{"formula": "pristine NiSi(010) in the Pnma setting with b as the smallest lattice parameter", "case": "Cl atom (bonded to Si) of intact adsorbed SiHCl3, surface coverage 0.89 nm⁻²", "xc": "RPBE ΔSCF on r²SCAN+rVV10 geometries", "remark": "its lab check passed, but had no case like this; the thin slab distorts; the surface is metastable, as it has a lower form; at best metastable, as a reacted form is lower", "Cl 2p3/2 XPS peak position on a Fermi-referenced binding-energy scale calibrated with one measured line [eV]": 199.20}
{"formula": "α-cristobalite SiO2(101) with 4.9 Q³ silanols/nm²", "case": "Cl atom (in Cl2Si; bonded to Si; one of 2 alike) of the adsorbed product of the step O-Si(nPr)Cl2* + H → O-SiCl2* + C3H8 (earlier: Si(nPr)Cl3 binds at O-H and loses Cl as HCl), surface coverage 0.61 nm⁻²", "xc": "HSE06 ΔSCF on r²SCAN+rVV10 geometries", "remark": "its lab check passed, but had no case like this; the product may have lower forms", "Cl 2p3/2 core-level binding energy (CLBE, from the surface's pre-adsorption vacuum level, aligned to one measured peak) [eV]": 205.78}
{"formula": "clean (0001) surface of ruthenium", "case": "Cl atom (bonded to Zr, and to 2 Ru of the surface; one of 2 alike) of intact adsorbed ZrCl4, surface coverage 0.99 nm⁻²", "xc": "RPBE ΔSCF on r²SCAN+rVV10 geometries", "remark": "its lab check passed, but had no case like this", "Cl 2p3/2 XPS peak position on a Fermi-referenced binding-energy scale calibrated with one measured line [eV]": 199.04}
{"formula": "pristine monoclinic HfO2(-111)", "case": "Cl atom (in Cl3Si; bonded to Si) of reacted SiCl4 (split into Cl3Si (on Hf and O) and Cl (on Hf)), surface coverage 0.76 nm⁻²", "xc": "PBEsol ΔSCF on r²SCAN+rVV10 geometries", "remark": "its lab check passed, but had no case like this; other products may be lower", "Cl 2p3/2 core-level binding energy (CLBE, from the surface's pre-adsorption vacuum level, aligned to one measured peak) [eV]": 205.80}
{"formula": "bare α-Al2O3(0001)", "case": "Cl atom (in Cl3Hf; bonded to Hf, and to Al of the surface; Cl-Hf 2.60 Å, Cl-surface Al 2.24 Å) of the adsorbed product of the step HfCl4 → HfCl3* + Cl*, coverage 0.73 per nm²", "xc": "HSE06 ΔSCF on r²SCAN+rVV10 geometries", "remark": "its lab check passed, but had no case like this; the product may have lower forms", "Cl 2p3/2 core-level binding energy (CLBE, from the surface's pre-adsorption vacuum level, aligned to one measured peak) [eV]": 204.76}
{"formula": "H–Si(100)(2×1) with one Si–H bond per dimer atom", "case": "Cl atom (in Cl2HMoO; bonded to Mo; one of 2 alike) of reacted MoO2Cl2 (split into Cl2HMoO (with H from the slab, on Si) and O (on Si)), surface coverage 0.85 nm⁻²", "xc": "r²SCAN ΔSCF on r²SCAN+rVV10 geometries", "remark": "its lab check passed, but had no case like this; other products may be lower; less sure, as electrons probably drifted into a level that the hole pulls down", "Cl 2p3/2 core-level binding energy (CLBE, from the surface's pre-adsorption vacuum level, aligned to one measured peak) [eV]": 203.69}
{"formula": "bare (0001)-oriented β-Si3N4 surface", "case": "Cl atom (bonded to Si of the surface) of reacted SiCl4 (split into Cl3Si (on N and Si) and Cl (on Si)), surface coverage 0.67 nm⁻²", "xc": "PBEsol ΔSCF on r²SCAN+rVV10 geometries", "remark": "its lab check passed, but had no case like this; the surface is metastable, as it has a lower form; other products may be lower", "Cl 2p3/2 core-level binding energy (CLBE, from the surface's pre-adsorption vacuum level, aligned to one measured peak) [eV]": 205.00}
{"formula": "clean (110) surface of molybdenum", "case": "Cl atom (bonded to Si, and to Mo of the surface; one of 4 alike) of intact adsorbed Si2Cl6, surface coverage 0.89 nm⁻²", "xc": "PBEsol ΔSCF on r²SCAN+rVV10 geometries", "remark": "its lab check passed, but had no case like this; at best metastable, as a reacted form is lower", "Cl 2p3/2 XPS peak position on a Fermi-referenced binding-energy scale calibrated with one measured line [eV]": 200.45}
{"formula": "clean RuAl(110) surface", "case": "Cl atom (bonded to Al and 2 Ru of the surface; one of 2 alike) of reacted PCl3 (split into P (on Al and Ru) and 3 × Cl (on Al and Ru)), surface coverage 1.00 nm⁻²", "xc": "RPBE ΔSCF on r²SCAN+rVV10 geometries", "remark": "its lab check passed, but had no case like this; other products may be lower", "Cl 2p3/2 XPS peak position on a Fermi-referenced binding-energy scale calibrated with one measured line [eV]": 198.86}
{"formula": "clean (111) surface of iridium", "case": "Cl atom (in Cl3Si; bonded to Si, and to Ir of the surface) of reacted Si2Cl6 (split into Cl2Si (on Ir), Cl3Si (on Ir) and Cl (on Ir)), surface coverage 0.98 nm⁻²", "xc": "PBEsol ΔSCF on r²SCAN+rVV10 geometries", "remark": "its lab check passed, but had no case like this; other products may be lower", "Cl 2p3/2 XPS peak position on a Fermi-referenced binding-energy scale calibrated with one measured line [eV]": 198.85}